Simulation summary

Within PBE, a (11-20) slab of rhombohedral antimony (8.8 Å film) is found to have a mean distance to the closest neighbouring atom of 2.887 Å, a film thickness measured between the outermost atomic centers of 6.344 Å and a shortest interatomic contact of 2.866 Å.

Within PBE, the (100) surface of ZrTi2O (Cmmm) (11.7 Å film) is found to have a mean distance to the closest neighbouring atom of 2.143 Å, a film thickness measured between the outermost atomic centers of 9.607 Å and a shortest interatomic contact of 2.072 Å.

A (0001) slab of Sr$_3$CrN$_3$ (P6$_3$/m, No. 176) (5.2 Å film) was studied in PBE (remark: doubtful), where its mean distance to the closest neighbouring atom equals 2.089 Å, its film thickness measured between the outermost atomic centers equals 2.591 Å and its shortest interatomic contact equals 1.729 Å.

A (100) slab of CoAuSi$_2$ (Pmn2$_1$, No. 31) (3.5 Å film) was studied in PBEsol, where its mean distance to the closest neighbouring atom equals 2.217 Å, its film thickness measured between the outermost atomic centers equals 2.287 Å and its shortest interatomic contact equals 2.124 Å.

Within PBE, a 2D form of InGa$_3$Te$_2$SeS is found to have a mean distance to the closest neighbouring atom of 2.534 Å, a thickness excluding van der Waals radii of 5.440 Å, a lattice parameter along the a axis of 3.992 Å, a lattice parameter b of 6.897 Å, an In–neighbour distance averaged over the 4 closest atoms of 2.709 Å and a Ga–neighbour distance averaged over the 4 closest atoms of 2.568 Å.

A (100) slab of IrAgSi$_2$ (Pmn2$_1$, No. 31) (3.6 Å film) was studied in PBEsol, where its mean distance to the closest neighbouring atom equals 2.402 Å, its film thickness measured between the outermost atomic centers equals 2.515 Å and its shortest interatomic contact equals 2.357 Å.

A (110) slab of FeNi$_2$Zn (Pmmm, No. 47) (4.1 Å film) was studied in PBEsol, where its mean distance to the closest neighbouring atom equals 2.357 Å, its film thickness measured between the outermost atomic centers equals 2.679 Å and its shortest interatomic contact equals 2.300 Å.

The (10-10) surface of MgGeN2 (R-3m) (5.1 Å film) was studied in PBEsol, where its mean distance to the closest neighbouring atom equals 1.845 Å, its film thickness measured between the outermost atomic centers equals 7.650 Å and its shortest interatomic contact equals 1.730 Å.

Within PBE+D3(BJ), a 2D form of nickel(II) selenide (P4/nmm, No. 129) (2 layers) is found to have a mean distance to the closest neighbouring atom of 2.352 Å, a thickness excluding van der Waals radii of 8.196 Å and an average layer-to-layer distance of 5.148 Å.

A (11-20) slab of zinc germanium nitride (R3m, No. 160) (8.0 Å film) was studied in PBEsol, where its mean distance to the closest neighbouring atom equals 1.856 Å, its film thickness measured between the outermost atomic centers equals 6.927 Å and its shortest interatomic contact equals 1.762 Å.

Within PBE, a (100) slab of LaNiAlSb (Pmn2$_1$, No. 31) (8.5 Å film) is found to have a mean distance to the closest neighbouring atom of 2.626 Å, a film thickness measured between the outermost atomic centers of 6.657 Å and a shortest interatomic contact of 2.417 Å.

Within PBE, a (11-20) slab of KScSTe (R3m, No. 160) (8.1 Å film) is found to have a mean distance to the closest neighbouring atom of 2.721 Å, a film thickness measured between the outermost atomic centers of 7.032 Å and a shortest interatomic contact of 2.454 Å.

The (110) surface of rock-salt ScP (Fm-3m) (11.3 Å film) was studied in PBE, where its mean distance to the closest neighbouring atom equals 2.602 Å, its film thickness measured between the outermost atomic centers equals 9.599 Å and its shortest interatomic contact equals 2.525 Å.

A 2D form of Hf$_3$SnSe$_8$ (P-3m1, No. 164) (1 layer) was studied in PBE+D3(BJ), where its mean distance to the closest neighbouring atom equals 2.686 Å, its thickness excluding van der Waals radii equals 3.197 Å and its lattice parameter along the a axis equals 7.530 Å.

Within PBE, a (010) slab of HZO (P2$_1$/m, No. 11) (7.2 Å film) is found to have a mean distance to the closest neighbouring atom of 2.023 Å, a film thickness measured between the outermost atomic centers of 5.700 Å and a shortest interatomic contact of 2.002 Å.

Within PBEsol, a (100) slab of NbSiAs (P4/nmm, No. 129) (8.7 Å film) is found to have a mean distance to the closest neighbouring atom of 2.563 Å, a film thickness measured between the outermost atomic centers of 6.979 Å and a shortest interatomic contact of 2.439 Å.

Within r2SCAN, a (11-20) slab of In$_2$Ga$_3$As$_4$Sb (R3m, No. 160) (4.2 Å film) is found to have a mean distance to the closest neighbouring atom of 2.465 Å, a film thickness measured between the outermost atomic centers of 2.939 Å and a shortest interatomic contact of 2.391 Å.

A (111) slab of FeIr$_3$ (Pm-3m, No. 221) (4.3 Å film) was studied in PBEsol (remark: doubtful), where its mean distance to the closest neighbouring atom equals 2.506 Å, its film thickness measured between the outermost atomic centers equals 2.083 Å and its shortest interatomic contact equals 2.506 Å.

Within PBEsol, a (010) slab of CaMgC$_2$N$_4$ (C2/m, No. 12) (6.9 Å film) is found to have a mean distance to the closest neighbouring atom of 1.481 Å, a film thickness measured between the outermost atomic centers of 5.182 Å and a shortest interatomic contact of 1.231 Å.

Within PBEsol, the (010) surface of Y2Sc2AlPN4 (Imm2) (9.1 Å film) is found to have a mean distance to the closest neighbouring atom of 2.174 Å, a film thickness measured between the outermost atomic centers of 7.725 Å and a shortest interatomic contact of 1.959 Å.

Within PBEsol, a (010) slab of orthorhombic iron tetraboride (7.9 Å film) is found to have a mean distance to the closest neighbouring atom of 1.740 Å, a film thickness measured between the outermost atomic centers of 7.309 Å and a shortest interatomic contact of 1.628 Å.

A sheet of 2H-WS2 (P63/mmc) (2 layers) was studied in rev-vdW-DF2, where its mean distance to the closest neighbouring atom equals 2.417 Å, its thickness excluding van der Waals radii equals 9.376 Å and its average layer-to-layer distance equals 6.221 Å.

Within PBE, the (010) surface plane of Cd₃SSeTe (#44) (11.1-Å-thick slab) is found to have a mean distance to the closest neighbouring atom of 2.631 Å, a film thickness measured between the outermost atomic centers of 9.581 Å and a shortest interatomic contact of 2.516 Å.

Within r2SCAN, a (100) slab of Cd$_5$S$_3$Se$_2$ (I-4m2, No. 119) (4.2 Å film) is found to have a mean distance to the closest neighbouring atom of 2.502 Å, a film thickness measured between the outermost atomic centers of 3.015 Å and a shortest interatomic contact of 2.463 Å.